First-principles data

Q: What does r2SCAN meta-GGA give for Sc2Ru2Al in Immm (-0.8% biaxial strain in the (001) plane)?
A: The distance from aluminum to the furthest atom in its first coordination sphere is 2.520 Å and the out-of-plane strain ε<sub>⊥</sub> for the (001) orientation is 0.813 %.

Q: What does r2SCAN meta-GGA give for GaAl<sub>3</sub>N<sub>3</sub>P in #38 (at 3 GPa)?
A: The distance from aluminum to the furthest atom in its first coordination sphere is 2.011 Å and the relative change in volume ΔV/V<sub>0</sub> is -1.824 %.

Task: estimate the r2SCAN meta-GGA result for Y<sub>6</sub>AlGaSe<sub>4</sub> in #12 (+1.5% biaxial strain in the (001) plane).
Answer: distance from aluminum to the furthest atom in its first coordination sphere 2.979 Å and out-of-plane strain ε<sub>⊥</sub> for the (001) orientation -1.404 %